Calculations on a neutral Pt-on-Fe antisite in Sc2FePt (Fm-3m) (32-atom cell) with PBEsol+DMFT yield a largest screened d-shell local moment in the paramagnetic phase of 0.829 Bohr magnetons and a max. instantaneous d moment of 1.836 Bohr magnetons.
With HSE06, we obtain for LiSrSb (P4/nmm) a theoretical E_gap of 1.3 eV.
Calculations on the (001) surface of IrInO4 (P2/c) (7.9 Å film) with HISS+SOC (remark: doubtful: it includes the strain energy of another functional's geometry) yield a surface formation energy of 1.5 J m⁻².
With r²SCAN+SOC, we obtain for the (11-20) face of Ti2PtAgAl2 (P-6m2) (d_slab = 6.6 Å) an electronic DOS in a window of about ±0.2 eV centered on the Fermi energy of 0.936 states/eV per atom.
Calculations on LiCaAs (P4/nmm) with PBEsol yield an effective mass of electrons of 0.20 mₑ.
With r2SCAN, we obtain for NbV5Mo2 (I4/mmm) a unit-cell edge length a of 6.132 angstrom and a c of 6.118 angstrom.
In experiments on Ge0.2Si0.8 (alloy, amorphous), the optical gap is 1.62 eV (film, hydrogenated (a-Si1-xGex:H), glow discharge). With HSE06, we obtain for the (1 0 1) face of ordered Ge0.2Si0.8 (I41/amd) (11.5 Å slab, dangling bonds saturated with H) a theoretical E_gap of 1.6 eV.
With OFR2, we obtain for Sc4Ir3Ni (I4/mmm) an electronic DOS in a window of about ±0.4 eV centered on the Fermi energy of 0.435 states/eV per atom.
With PBEsol, we obtain for RhPt5 (P4/mmm) (remark: without LO-TO splitting) a highest-frequency Γ mode without LO–TO splitting of 215 cm⁻¹.
Calculations on palladium at the copper position (PdCu) in stannite Cu2CdSnSe4 (I-42m) (25% Pd substitution) with r2SCAN yield a unit-cell edge length a of 5.842 angstrom, a c of 11.68 angstrom, a ⟨d⟩ from the doped site to its 4 NNs of 2.501 angstrom and a volumetric strain based on volume per atom of 1.516 %.
With LDA, we obtain for niobium at the germanium position (NbGe) in MgLa2GeO6 (R-3) (1 out of 4) a net spin magnetization integrated over the cell of 0.999 Bohr magnetons and a maximum site-projected spin moment of 0.573 Bohr magnetons.
With MACE-MPA-0 (machine-learned potential), we obtain for the (1 0 0) face of Fe3PtNi2 (Pmma) (d_slab = 3.6 Å) a surface formation energy of 2.0 J m⁻².
With PBEsol, we obtain for the (110) surface of Zr3Fe (P4/mmm) (6.8 Å film) a vacuum work function of 3.9 eV.
With revTPSS, we obtain for a neutral Mg vacancy (next to 8 Au and 6 Mg) in Mg5Au6Ga (C2/m) (24-atom cell, from the pure elements) (remark: doubtful: it includes the strain energy of another functional's geometry) a defect formation enthalpy ΔHf of 1.8 eV.
With r2SCAN, we obtain for a neutral Al interstitial in Zr3AlS (Cmcm) (30-atom cell) a maximum host-atom displacement of 1.312 angstrom.
Calculations on Fe3Pt2Pd (P2/m) with PET-OMat-S (machine-learned potential) yield a wavenumber of the lowest-lying optical phonon at the Brillouin zone centre (negative if imaginary) of 80.02 cm⁻¹.
With optB88-vdW, we obtain for a neutral Mo vacancy (next to 4 Ta and 4 W) in Ta3W2Mo4 (P-3m1) (36-atom cell) an electronic DOS in a window of about ±0.4 eV centered on the Fermi energy of 0.576 states/eV per atom.
With r²SCAN+SOC, we obtain for the (1 1 0) face of CuSnSb (F-43m) (d_slab = 4.6 Å) a surface formation energy of 0.4 J m⁻².
Calculations on a neutral vacant arsenic site (VAs) (site 1 of 2) in B4PAs2Sb (R3m) (32-site supercell) with r2SCAN (remark: doubtful: the cell, or its vacuum, may be too small for this result) yield an average outward breathing displacement of the defect's nearest neighbours of 0.692 angstrom and a maximum host-atom displacement of 0.888 angstrom.
Calculations on Hf2Zn2Ga (Cmmm) with PET-MAD-S 1.6 (machine-learned potential) yield a G_Hill of 58.32 GPa, an aggregate Young's modulus Y (VRH) of 149.2 GPa, a Voigt-Reuss-Hill Poisson ratio ν_VRH of 0.279, a polycrystalline longitudinal elastic wave velocity vl of 4.168 km s⁻¹, a transverse sound velocity vt of the polycrystalline aggregate of 2.307 km s⁻¹ and a Debye characteristic temperature from elastic data of 298.2 K.
Calculations on the (100) surface of CoPtCu (I4mm) (4.0 Å film) with PBEsol+SOC yield a net magnetic moment μ of 0.7 Bohr magnetons per atom.
Calculations on YCoSb2 (P4/nmm) with v2-sregTM yield a net magnetic moment μ of 0.3 Bohr magnetons per atom.
Calculations on ordered Hf1.5Zr0.5MoSi2 (Amm2) with r²SCAN+SOC yield a formation energy from the elements of -0.8 eV atom⁻¹.
With PBEsol, we obtain for ScTi4In5 (P4/mmm) an elastic constant C44 of 84.41 GPa, a Voigt-Reuss-Hill Poisson ratio ν_VRH of 0.258, a polycrystalline longitudinal elastic wave velocity vl of 5.034 km s⁻¹, a transverse sound velocity vt of the polycrystalline aggregate of 2.875 km s⁻¹ and a Debye characteristic temperature from elastic data of 356.6 K.